First-principles data

Within r2SCAN meta-GGA, tetragonal Be₂NaRbP₂ [P4mm] (remark: doubtful) is found to have a static relative permittivity of 11.2.

Within DFT (PBEsol), monoclinic AuK₂Rb₂ICl₂ [P2/m] is found to have a static relative permittivity of 6.5.

orthorhombic Zr₃TaCN₃ [Pmm2] was studied in DFT (PBEsol), where its electron-phonon resistivity at 300 K equals 21.1 μΩ·cm.

rhombohedral InLiSeTe [R3m] was studied in vdW-DF-C09, where its hole conductivity effective mass (directional harmonic mean) equals 0.388 m_e.

tetragonal SnCu₅Si [P4/mmm] was studied in HISS, where its mean density of states in a window of roughly ±0.2 eV centred on EF equals 0.234 states/eV per atom.

Within HSE12s, tetragonal AgTi₂ [I4/mmm] (uniaxial strain ε = -1% along [001]) is found to have a volume of 17.1 Å³ per atom.

monoclinic Hg₂CdMgS₄ [Pm] was studied in HSE06 hybrid DFT, where its volume equals 25.0 Å³ per atom.

VMoSe3Te [P3m1] was studied in rVV10 (remark: without LO-TO splitting), where its highest phonon wavenumber at q = 0 (without LO–TO splitting) equals 314 cm⁻¹.